Simulation summary

formula	symmetry	case	functional	remark	result
YTaGe	P4/nmm, no. 129	-	HSEsol+SOC	-	density of states within about 0.2 eV of the Fermi energy 0.837 states/eV per atom
ScAu4	I4/m, no. 87	(001) slab, 6.0-Å-thick slab	HSE03	-	computed energy band gap 0.00 eV
V2WMoS8	P3m1, no. 156	-	PBEsol+DMFT	-	largest long-lived d-shell local moment in the paramagnetic state 0.486 Bohr magnetons; maximum equal-time d-shell moment 1.809 Bohr magnetons
ScCuSe2	-	film, in (110) orientation,, approximately 11 Å thick, indexed in the ordered unit cell, with Te on the outermost Se sites	r2SCAN	-	electron affinity 4.28 eV
La5Cu4P4O4Cl2	I4/mmm, no. 139	neutral Cl antisite on the Cu site, calculated in a cell of 38 atoms	r²SCAN+SOC	doubtful: the cell, or its vacuum, may be too small for this result	density of states within about 0.4 eV of the Fermi energy 0.165 states/eV per atom
A15 V3Ni	-	Ni-site Pb, 1-in-8 replacement	LDA	doubtful: it includes the strain energy of another functional's geometry	energy of substitution 2.44 eV
Pd12AgSn3	P4/mmm, no. 123	Sn-site In (site 1 of 2), 1-in-6 replacement	optPBE-vdW	-	density of states within about 0.4 eV of the Fermi energy 0.734 states/eV per atom
AuCu4MgZn3	Fmm2	-	SevenNet-l3i5 (machine-learned potential)	-	polycrystalline shear wave velocity 1.517 km s⁻¹; Debye temperature from elastic constants 212.1 K
Ca5Zn4Ge	-	(110) film, about 10 Å thick (on the ordered crystal's own axes)	mBEEF	-	vacuum work function 3.20 eV
Ta3W5	Im-3m, no. 229	-	HSE06	-	density of states within about 0.4 eV of the Fermi energy 0.520 states/eV per atom; highest zone-center phonon frequency of the computed cell 210.7 cm⁻¹; enthalpy of mixing ΔH_mix with respect to pure Im-3m tungsten and Im-3m tantalum -94.87 meV per atom
Sr3Ca4	I4/mmm, no. 139	(001) slab, 15.1-Å-thick slab	r2SCAN	-	nearest-neighbor distance averaged over all atoms 3.920 Å; distance between the top and bottom atomic planes of the slab 13.26 Å; shortest interatomic distance 3.830 Å
Ba5La3S8	R-3m, no. 166	Ba-site Cs (site 2 of 3), 1-in-10 replacement	r²SCAN+SOC	doubtful: it includes the strain energy of another functional's geometry	energy of substitution 1.88 eV
Ga2PSb	P3m1, no. 156	(11-20) slab, 6.1-Å-thick slab	LDA	-	ionisation energy 5.24 eV
Ba2CaRuO6	I4/m, no. 87	O-site S (site 1 of 2), 16.7% S doping	AM05	not the ground state	density of states within about 0.4 eV of the Fermi energy 0.469 states/eV per atom; near-EF spin polarization 48.37 %; net μ_spin per cell 1.995 Bohr magnetons; largest local spin magnetic moment μ_spin 1.138 Bohr magnetons
Au4CuGa	-	(010) film, about 11 Å thick ({001} on the underlying tetragonal axes)	r2SCAN	-	density of states within about 0.2 eV of the Fermi energy 0.288 states/eV per atom
HfRuSi	Pnma, no. 62	(100) slab, 15.9-Å-thick slab	HSE06	-	computed energy band gap 0.00 eV